First-principles data

When HgPbSSe in P6$_3$mc is calculated with DFT (PBEsol), the formation energy from the elements is -0.22 eV atom⁻¹.
When Ta$_2$MoN$_3$ in P-62c is calculated with OFR2, the formation energy from the elements is -1.03 eV atom⁻¹.
We ran hybrid DFT (HSE06) on Sn3GeSi in R3m and found that its formation energy from the elements is 0.09 eV atom⁻¹.
We ran MACE-MPA-0 (machine-learned potential) on Lu2ScInO in P4/mmm and found that its formation energy from the elements is -1.46 eV atom⁻¹.
We ran DFT (PBEsol) on MoAu$_3$Zn$_2$ in P4/mmm and found that its formation energy from the elements is -0.05 eV atom⁻¹.
When LaAlSeS in Pm is calculated with PET-MAD-S 1.6+D3(BJ) (machine-learned potential), the formation energy from the elements is -1.62 eV atom⁻¹.
When TiMo$_2$NbC$_4$ in Pmm2 is calculated with DFT (LDA), the formation energy from the elements is -0.40 eV atom⁻¹.
When ZrSnS3Te in P3m1 is calculated with r²SCAN+D3(BJ), the formation energy from the elements is -1.06 eV atom⁻¹.
When BaLaPd$_2$P$_2$ in P-3m1 is calculated with hybrid DFT (HSE06), the formation energy from the elements is -1.34 eV atom⁻¹.
When BaSrBi$_2$S$_5$ in Cm is calculated with r²SCAN+D3(BJ)-ATM (remark: doubtful: it includes the strain energy of another functional's geometry), the formation energy from the elements is -1.33 eV atom⁻¹.
We ran DFT (PBEsol) on Ga$_2$AlP$_2$As in P3m1 and found that its formation energy from the elements is -0.41 eV atom⁻¹.
We ran optB88-vdW on PdPt2Te3Se3 in R3 and found that its formation energy from the elements is -0.35 eV atom⁻¹.